{"formula": "orthorhombic ordered Sn0.5Ge0.5O2", "sg": "Cmmm", "case": "neutral oxygen vacancy (next to 2 Ge and 1 Sn), 24-atom cell", "xc": "DFT-PBEsol", "mean outward shift of the defect site's first shell of neighbours [Å]": -0.175, "largest shift of a host atom [Å]": 0.751}
{"formula": "α-cristobalite SiO2", "case": "neutral silicon vacancy, 24-atom cell", "xc": "DFT (LDA)", "mean outward shift of the defect site's first shell of neighbours [Å]": -0.253, "largest shift of a host atom [Å]": 0.599}
{"formula": "orthorhombic ordered CdS0.125Se0.125Te0.75", "sg": "Pmm2", "case": "neutral cadmium vacancy (next to 1 Se and 3 Te), 32-atom cell", "xc": "DFT-PBE", "mean outward shift of the defect site's first shell of neighbours [Å]": -0.228, "largest shift of a host atom [Å]": 0.284}
{"formula": "orthorhombic Li2SrNb2O7", "sg": "Cmcm", "case": "neutral niobium vacancy, 24-atom cell", "xc": "DFT-PBE", "mean outward shift of the defect site's first shell of neighbours [Å]": 0.202, "largest shift of a host atom [Å]": 0.475}
{"formula": "tetragonal K2MnV2O7", "sg": "P-42_1m", "case": "neutral vanadium vacancy, 24-atom cell", "xc": "DFT-PBEsol", "mean outward shift of the defect site's first shell of neighbours [Å]": -0.409, "largest shift of a host atom [Å]": 2.187}
{"formula": "trigonal ordered Hf0.5Zr0.5Se2", "sg": "P-3m1", "case": "neutral hafnium vacancy, 24-atom cell", "xc": "PBE+D3(BJ)", "mean outward shift of the defect site's first shell of neighbours [Å]": -0.042, "largest shift of a host atom [Å]": 0.064}
{"formula": "beta-Si3N4", "case": "neutral nitrogen vacancy (site 1 of 2), 42-atom cell", "xc": "DFT-PBEsol", "mean outward shift of the defect site's first shell of neighbours [Å]": -0.091, "largest shift of a host atom [Å]": 0.091}
{"formula": "orthorhombic CoNi3Si8", "sg": "Cmmm", "case": "neutral nickel vacancy (site 2 of 2), 24-atom cell", "xc": "DFT-PBEsol", "mean outward shift of the defect site's first shell of neighbours [Å]": -0.070, "largest shift of a host atom [Å]": 0.161}
{"formula": "ThFe4Al8", "sg": "C2/m", "case": "neutral Fe-on-Al antisite (14-fold site), 26-atom cell", "xc": "DFT-r2SCAN", "mean outward shift of the defect site's first shell of neighbours [Å]": -0.026, "largest shift of a host atom [Å]": 0.040}
{"formula": "monoclinic ordered ZnGa0.5Al1.5O4", "sg": "Cm", "case": "neutral zinc vacancy (site 2 of 2), 28-atom cell", "xc": "DFT (LDA)", "mean outward shift of the defect site's first shell of neighbours [Å]": 0.092, "largest shift of a host atom [Å]": 0.123}
{"formula": "t-ZrO2", "case": "neutral zirconium vacancy, 48-atom cell", "xc": "DFT-PBEsol", "mean outward shift of the defect site's first shell of neighbours [Å]": 0.087, "largest shift of a host atom [Å]": 0.191}
{"formula": "rhombohedral Ti3NbCN3", "sg": "R3m", "case": "neutral nitrogen-on-carbon antisite defect, 32-atom cell", "xc": "DFT-PBE", "mean outward shift of the defect site's first shell of neighbours [Å]": 0.025, "largest shift of a host atom [Å]": 0.046}
{"formula": "tetragonal WGeSi", "sg": "I4mm", "case": "neutral silicon-on-germanium antisite defect, 27-atom cell", "xc": "DFT-PBEsol", "mean outward shift of the defect site's first shell of neighbours [Å]": -0.024, "largest shift of a host atom [Å]": 0.031}
{"formula": "monoclinic Na2Cu2TeO6", "sg": "C2/m", "case": "neutral copper vacancy, 33-atom cell", "xc": "DFT-PBEsol", "mean outward shift of the defect site's first shell of neighbours [Å]": 0.246, "largest shift of a host atom [Å]": 0.376}
{"formula": "KTaO3", "sg": "Pm-3m", "case": "neutral K vacancy, 35-atom cell", "xc": "DFT-r2SCAN", "mean outward shift of the defect site's first shell of neighbours [Å]": 0.028, "largest shift of a host atom [Å]": 0.030}
{"formula": "hexagonal MnB2", "sg": "P6/mmm", "case": "neutral boron vacancy, 24-atom cell", "xc": "DFT-PBEsol", "mean outward shift of the defect site's first shell of neighbours [Å]": -0.057, "largest shift of a host atom [Å]": 0.057}
{"formula": "monoclinic ordered Si0.5Ge0.5", "sg": "Cm", "case": "neutral silicon vacancy (site 5 of 5), 30-atom cell", "xc": "DFT-PBEsol", "mean outward shift of the defect site's first shell of neighbours [Å]": -0.471, "largest shift of a host atom [Å]": 1.188}
{"formula": "MoSi3C4", "sg": "P3m1", "case": "neutral Mo vacancy, 32-atom cell", "xc": "DFT-r2SCAN", "mean outward shift of the defect site's first shell of neighbours [Å]": 0.133, "largest shift of a host atom [Å]": 0.167}
{"formula": "HfTi2N3", "sg": "I4/mmm", "case": "neutral Ti-on-Hf antisite, 30-atom cell", "xc": "DFT-r2SCAN", "mean outward shift of the defect site's first shell of neighbours [Å]": -0.024, "largest shift of a host atom [Å]": 0.037}
{"formula": "tetragonal In3P2As", "sg": "I-4m2", "case": "neutral phosphorus vacancy, 30-atom cell", "xc": "DFT-PBE", "mean outward shift of the defect site's first shell of neighbours [Å]": -0.178, "largest shift of a host atom [Å]": 0.392}
{"formula": "tetragonal ordered Ga0.75In0.125Al0.125N", "sg": "P-42m", "case": "neutral nitrogen vacancy (next to 3 Ga and 1 In), 32-atom cell", "xc": "DFT-PBEsol", "mean outward shift of the defect site's first shell of neighbours [Å]": -0.048, "largest shift of a host atom [Å]": 0.380}
{"formula": "orthorhombic InAs", "sg": "Imm2", "case": "neutral indium vacancy, under +2.25% of biaxial strain in the (110) plane, 32-atom cell", "xc": "DFT-PBE", "mean outward shift of the defect site's first shell of neighbours [Å]": -0.289, "largest shift of a host atom [Å]": 0.339}
{"formula": "trigonal ordered Zr0.5Ti0.5S2", "sg": "P-3m1", "case": "neutral zirconium-on-titanium antisite defect, 24-atom cell", "xc": "PBE+D3(BJ)", "mean outward shift of the defect site's first shell of neighbours [Å]": 0.093, "largest shift of a host atom [Å]": 0.093}
{"formula": "rhombohedral Al8BC5", "sg": "R-3m", "case": "neutral carbon vacancy (site 3 of 3), 42-atom cell", "xc": "DFT-PBEsol", "mean outward shift of the defect site's first shell of neighbours [Å]": 0.128, "largest shift of a host atom [Å]": 0.129}
{"formula": "ζ′-Au5Sn", "case": "neutral gold vacancy (next to 10 Au and 2 Sn), 24-atom cell", "xc": "DFT-PBEsol", "mean outward shift of the defect site's first shell of neighbours [Å]": -0.053, "largest shift of a host atom [Å]": 0.115}
{"formula": "tetragonal YInV2O8", "sg": "I-4", "case": "neutral vanadium vacancy (site 2 of 2), 24-atom cell", "xc": "DFT-r2SCAN", "mean outward shift of the defect site's first shell of neighbours [Å]": 0.254, "largest shift of a host atom [Å]": 0.324}
{"formula": "YBa2Cu3O7", "sg": "Pmmm", "case": "neutral Cu vacancy (site 1 of 2), 26-atom cell", "xc": "DFT-PBE", "mean outward shift of the defect site's first shell of neighbours [Å]": 0.108, "largest shift of a host atom [Å]": 0.271}
{"formula": "trigonal WVS3Se", "sg": "P3m1", "case": "neutral selenium vacancy, 24-atom cell", "xc": "PBE+D3(BJ)", "mean outward shift of the defect site's first shell of neighbours [Å]": -0.054, "largest shift of a host atom [Å]": 0.074}
{"formula": "tetragonal ordered In0.5Al0.5Sb", "sg": "P-4m2", "case": "neutral aluminum-on-antimony antisite defect, 32-atom cell", "xc": "DFT-r2SCAN", "mean outward shift of the defect site's first shell of neighbours [Å]": -0.117, "largest shift of a host atom [Å]": 0.252}
{"formula": "GaInN2", "sg": "P3m1", "case": "neutral N vacancy (next to 1 Ga and 3 In), 36-atom cell", "xc": "DFT-r2SCAN", "mean outward shift of the defect site's first shell of neighbours [Å]": -0.081, "largest shift of a host atom [Å]": 0.164}
{"formula": "zincblende GaP", "sg": "F-43m", "case": "neutral gallium-on-phosphorus antisite defect, 32-atom cell", "xc": "DFT-PBEsol", "mean outward shift of the defect site's first shell of neighbours [Å]": 0.062, "largest shift of a host atom [Å]": 0.062}
{"formula": "monoclinic Ta2PdSe6", "sg": "C2/m", "case": "neutral selenium vacancy (site 3 of 3), 27-atom cell", "xc": "rev-vdW-DF2", "mean outward shift of the defect site's first shell of neighbours [Å]": 0.054, "largest shift of a host atom [Å]": 0.119}